Nb at the Σ5 symmetric tilt grain boundary with [001] tilt axis and (310) GB plane in bcc Mo (A = 0.78 nm² per solute) was studied in RPBE (remark: the same calculation in r2SCAN missed its lab check), where its E_seg,min (from a bulk Mo substitutional site, negative if bound) equals -0.07 eV.